Computed values

tetragonal Rh4NbSc3 (P4/mmm, tetragonal) was studied in r²SCAN, where its ωp equals 4.46 eV, its root mean square (RMS) electron velocity on the Fermi surface equals 4.51 ×10⁵ m/s, its figure of merit ρ0λ equals 12.4 ×10⁻¹⁶ Ω m², its min. plasma freq. equals 3.85 eV, its max. plasma freq. equals 5.48 eV and its ρλ along the most favorable axis equals 9.30 ×10⁻¹⁶ Ω m².
rhombohedral GaZn2Au4Mg (R-3m, rhombohedral) was studied in r²SCAN, where its ωp equals 8.15 eV, its root mean square (RMS) electron velocity on the Fermi surface equals 13.1 ×10⁵ m/s, its figure of merit ρ0λ equals 10.1 ×10⁻¹⁶ Ω m², its min. plasma freq. equals 7.87 eV, its max. plasma freq. equals 8.29 eV and its ρλ along the most favorable axis equals 9.63 ×10⁻¹⁶ Ω m².
Within r²SCAN, tetragonal LaBa3O4 (I4/mmm, tetragonal) is found to have an ωp of 3.26 eV, a root mean square (RMS) electron velocity on the Fermi surface of 5.90 ×10⁵ m/s, a figure of merit ρ0λ of 27.6 ×10⁻¹⁶ Ω m², a min. plasma freq. of 2.76 eV, a max. plasma freq. of 3.49 eV and a ρλ along the most favorable axis of 24.6 ×10⁻¹⁶ Ω m².
Within r²SCAN, tetragonal NiMn2Hf3 (P4/mmm, tetragonal) is found to have an ωp of 3.64 eV, a root mean square (RMS) electron velocity on the Fermi surface of 4.04 ×10⁵ m/s, a figure of merit ρ0λ of 18.0 ×10⁻¹⁶ Ω m², a min. plasma freq. of 3.62 eV, a max. plasma freq. of 3.65 eV and a ρλ along the most favorable axis of 17.1 ×10⁻¹⁶ Ω m².